1. SbRhF₆ (space group #148): N12 (remark: doubtful: it includes the strain energy of another functional's geometry) formation energy from the elements -1.99 eV per atom
2. La₂YO₃ (space group #164), biaxially strained by -2.4% in the (0001) plane: GAM density of states within about 0.2 eV of the Fermi energy 0.609 states/eV per atom, E_strained − E_unstrained 12.25 meV atom⁻¹, mean in-plane stress σ∥ (positive = tensile) -4.380 GPa
3. BeSiP2 (space group I-42d): DFT-PBEsol atomic volume 16.5 Å³ per atom
4. HfIr₂In (space group #225): r2SCAN+rVV10 atomic volume 16.9 Å³ per atom
5. ordered Ta₀.₅Nb₀.₅C (space group #187): DFT-PBEsol lowest optical-branch frequency at the BZ center (negative for an imaginary mode) 206.7 cm⁻¹
6. ordered In₀.₈Al₀.₂Sb (space group #160): DFT (LDA) (remark: doubtful: it includes the strain energy of another functional's geometry) formation energy from the elements -0.08 eV per atom
7. SrAl₂S₄ (space group #97): DFT-r2SCAN atomic volume 23.6 Å³ per atom
8. AlB₂P₂As (space group #119): PBEsol on HSE06 bands + SOC (remark: doubtful) directionally averaged hole mobility at 300 K 1049 cm²/Vs, mobility of holes parallel to the basal plane at T = 300 K 1072 cm²/Vs, μh along c at 300 K 1004 cm²/Vs, average μh in the strain plane at 300 K 1072 cm²/Vs, hole mobility μh normal to the plane of strain at 300 K 1004 cm²/Vs
9. ordered Cd₀.₅Hg₀.₂₅Zn₀.₂₅Te (space group #156), [0001], [11-20] shear strain component = +4.5%: DFT-PBEsol theoretical smallest direct gap 0.172 eV
10. Cu₂NiI₄ (space group #121): DFT-r2SCAN (remark: doubtful: the run may have ended in a false, metastable or unconverged electronic or spin state) density of states within about 0.4 eV of the Fermi energy 0.539 states/eV per atom, highest phonon frequency at q = 0 for the cell used in the calculation 249.4 cm⁻¹, highest spin moment of any atom 1.201 μB
11. ordered Cd₀.₅Mg₀.₅S₀.₅Se₀.₅ (space group #8): DFT-HSE06 (remark: without LO-TO splitting) highest optical phonon frequency at Γ 320 cm⁻¹
12. ordered Cd₀.₅Hg₀.₂₅Zn₀.₂₅S (space group #38): DFT-PBEsol atomic volume 23.4 Å³ per atom
13. V₃In (space group #65): SCAN density of states within about 0.2 eV of the Fermi energy 1.141 states/eV per atom, mean Fermi velocity ⟨vF⟩ 2.724 10⁵ m/s
14. CaAgPtGe₂ (space group #119): DFT-r2SCAN density of states within about 0.2 eV of the Fermi energy 0.422 states/eV per atom, unscreened plasma energy averaged over polarisation directions 5.394 eV, in-plane Drude plasma frequency 5.005 eV, c-axis unscreened plasma energy 6.099 eV, direction-averaged ρλ 12.85 10⁻¹⁶ Ω m², basal-plane resistivity scaling figure of merit (ρ0λ) 13.92 10⁻¹⁶ Ω m²
15. LaY₂LuO₆ (space group #156): MACE-MPA-0 (machine-learned potential) formation energy from the elements -3.63 eV per atom
16. Ti₂BTe (space group #166), in the unit cell of Hf₂BTe: SCAN density of states within about 0.2 eV of the Fermi energy 0.704 states/eV per atom, mean Fermi velocity ⟨vF⟩ 3.044 10⁵ m/s